Calculated properties

Q: What does RPBE//rev-vdW-DF2 give for CH3Cl(ads) on Rh(211) (remark: the same calculation in rev-vdW-DF2 missed its lab check)?
A: The adsorption energy E_ads (negative = bound) is -0.14 eV and the formation energy referenced to gas-phase CH4, HCl and H2 is 0.80 eV.